Calculated properties

Calculations on the protolytic elimination of HF from WOF₄ + N₂H₄ to form WO(NH₂NH)F₃ in the gas phase with transition-state theory with Eckart tunneling on PBE0-D3(BJ)//ωB97X-D3(BJ) (remark: the same calculation in ωB97M-V missed its lab check on rates) yield a log10 rate constant (cm3 molecule-1 s-1, 100 °C, high-P limit) of -15.3, a log10 rate constant (cm3 molecule-1 s-1, 200 °C, high-P limit) of -15.2, a log10 rate constant (cm3 molecule-1 s-1, 300 °C, high-P limit) of -15.1 and a log10 rate constant (cm3 molecule-1 s-1, 400 °C, high-P limit) of -14.9. Calculations on the gas-phase dissociation CH2tBu → tBu + CH2 (parent molecule: neopentyl radical) with B2GP-PLYP-D3(BJ)//ωB97X-D3(BJ) (remark: not checked against measurements) yield a bond dissociation energy (BDE) at 0 K of 3.97 eV. With rev-vdW-DF2, we obtain for the reaction SiHBr* → SiBr* + H* on Si/Ti-terminated C54-TiSi2(131) (axes a < b < c) (remark: this method missed its lab check; further bonds break past the saddle; the top lies below the separated reactants or products) an ETS − EIS, with the adsorbed reactant as initial state of 0.32 eV. Calculations on the gas-phase reaction Ge(allyl)2 → Ge(allyl) + allyl with a collision-limit estimate on CCSD(T)//PBE0-D3(BJ) (remark: not checked against measurements; the program warned about an electronic state) yield a log10 of an upper bound on the high-pressure rate constant in s⁻¹ at 200 °C of -3.6, a log10 of an upper bound on the high-pressure rate constant in s⁻¹ at 300 °C of 0.3 and a log10 of an upper bound on the high-pressure rate constant in s⁻¹ at 400 °C of 3.1. Calculations on a (001)-oriented SrRuO₃/P4mm-KNbO₃/SrRuO₃ heterostructure with SrO-terminated electrodes under short-circuit boundary conditions (17 cation planes thick, ending in NbO2, cubic perovskite SrRuO3 strained to fit the film, abrupt single-domain model, at the interface that the polarization points away from) with r²SCAN+rVV10 (remark: not checked against measurements) yield a distance along the interface normal from the film's last cations to the 1st electrode layer of 2.07 Å, an out-of-plane buckling of the electrode's atomic layer adjacent to the film of 0.15 Å, an electrode Bader charge (half nearest the interface) of 0.19 e/nm², an average net Bader charge of the outermost O in the film of -1.29 e and a maximum protrusion of film oxygen beyond the film's outermost cations of 0.12 Å. Calculations on Rh₂LaB₂C (I4/mmm) (structure optimized with r2SCAN) with r²SCAN + SOC + Boltzmann transport with a constant mean free path (remark: the same calculation in r2SCAN missed its lab check) yield an ordinary Hall coefficient R0 at 295 K in a weak field parallel to a (negative for electron-like carriers) of 1.98 ×10⁻¹⁰ m³/C, an ordinary weak-field Hall coefficient at 295 K with the field along the c axis (negative for electron-like carriers) of 2.52 ×10⁻¹⁰ m³/C and an ordinary RH at 295 K (low-field limit, directional average, negative if electron-like) of 2.16 ×10⁻¹⁰ m³/C. With rev-vdW-DF2, we obtain for the decomposition of surface-bound N₂H₄ to surface-bound NH₂NH and H on Mo(110) with 7.1 coadsorbed F atoms per nm² (in-plane cell area 1.12 nm²) (remark: this method missed its lab check on clean surfaces' barriers; the layer rearranges into a higher form than its reference, and a lower one may exist; any barrier to entering the layer is left out) a saddle-point energy with respect to the gaseous reactant of -0.91 eV. With HSE06 + Boltzmann transport with a constant relaxation time, we obtain for AlB2-type VB2 (P6/mmm) (r2SCAN structure) (remark: the same calculation in r2SCAN missed its lab check on Hall coefficients for a constant mean free path) an ordinary Hall coefficient R0 at 295 K in a weak field parallel to a (negative for electron-like carriers) of -1.08 ×10⁻¹⁰ m³/C, an ordinary weak-field Hall coefficient at 295 K with the field along the c axis (negative for electron-like carriers) of -1.14 ×10⁻¹⁰ m³/C and an ordinary RH at 295 K (low-field limit, directional average, negative if electron-like) of -1.10 ×10⁻¹⁰ m³/C.